{"formula": "CNC(CH2)NC* dissociation into CH2CNC* and CN* on Ru(0001) with 7.9 preadsorbed CH per nm²", "case": "1.02 nm² cell", "xc": "RPBE//rev-vdW-DF2", "remark": "the layer rearranges into a lower form than its reference; the layer has a lower arrangement that the search missed; counts from the reactant's rearranged layer", "activation barrier from the adsorbed reactant [eV]": 1.22, "reverse activation barrier from the separately adsorbed products [eV]": 1.16}
{"formula": "surface reaction CHOH_ads → HCO_ads + H_ads on single-crystal Rh(211)", "xc": "optB88-vdW//rev-vdW-DF2", "remark": "the same calculation in rev-vdW-DF2 missed its lab check", "activation barrier from the adsorbed reactant [eV]": 0.68}
{"formula": "reaction SiOCH3* → CH3O* + Si* on Si-terminated HfSi(210) (axes b < c < a)", "xc": "rev-vdW-DF2", "remark": "this method missed its lab check", "activation barrier from the adsorbed reactant [eV]": 0.44}
{"formula": "reaction Ti(CH3NCH2)(N(CH3)2)* → Ti(N(CH3)2)* + CH3NCH2* on Al-terminated Al3Ti(110)", "xc": "r²SCAN+rVV10//rev-vdW-DF2", "remark": "the same calculation in rev-vdW-DF2 missed its lab check; may include the slab's own magnetism; the program warned about an electronic state", "activation barrier from the adsorbed reactant [eV]": 1.77}
{"formula": "the reaction cyclo[CH2CH2CH2CH2CH2CH]* → cyclo[CH2CH2CH2CH2CHCH]* + H* on Ru/Si-terminated CsCl-type RuSi(110)", "xc": "r²SCAN+rVV10//rev-vdW-DF2", "remark": "the same calculation in rev-vdW-DF2 missed its lab check", "activation barrier from the adsorbed reactant [eV]": 0.89}
{"formula": "dissociation of adsorbed H2 into 2 adsorbed H atoms on Mo(110) at an O precoverage of 8.0 nm⁻²", "case": "1.12 nm² cell", "xc": "rev-vdW-DF2", "remark": "this method missed its lab check on clean surfaces' barriers; getting through the layer probably has a higher barrier; the top lies below the separated reactants or products", "activation barrier from the adsorbed reactant [eV]": -0.04, "reverse activation barrier from the separately adsorbed products [eV]": 0.79, "energy of the transition state relative to the gas-phase reactant [eV]": -0.11}
{"formula": "breakup of surface-bound TiBr2 into surface-bound TiBr and Br fragments on (021)-oriented, Si-terminated C49 TiSi2 (crystal axes chosen so that a < c < b)", "xc": "RPBE//rev-vdW-DF2", "activation barrier from the adsorbed reactant [eV]": 0.02}
{"formula": "the reaction CH2CH* → CH2* + CH* on Al-terminated RuAl(100)", "xc": "optB88-vdW//rev-vdW-DF2", "remark": "the same calculation in rev-vdW-DF2 missed its lab check", "activation barrier from the adsorbed reactant [eV]": 1.98}
{"formula": "reaction C5H6* → C5H5* + H* on the Al-terminated Al3Ta(110) surface", "xc": "optB88-vdW//rev-vdW-DF2", "remark": "the same calculation in rev-vdW-DF2 missed its lab check", "activation barrier from the adsorbed reactant [eV]": 0.67, "energy of the transition state relative to the gas-phase reactant [eV]": -0.29}
{"formula": "surface reaction NiCl(ads) → Ni(ads) + Cl(ads) on Ni/Si-terminated NiSi(111)", "xc": "RPBE//rev-vdW-DF2", "remark": "the saddle has no imaginary mode on a rigid slab; the surface itself rearranges; the barrier may be too low, as DFT didn't follow the whole path", "activation barrier from the adsorbed reactant [eV]": 0.57}
{"formula": "the reaction SiF2CH3* → CH3* + SiF2* on Si-terminated CoSi2(111)", "xc": "RPBE//rev-vdW-DF2", "activation barrier from the adsorbed reactant [eV]": 0.82}
{"formula": "SiF2N(CH3)2* → SiFN(CH3)2* + F* on the Si-terminated TaSi2(10-12) surface", "xc": "RPBE//rev-vdW-DF2", "activation barrier from the adsorbed reactant [eV]": 1.15}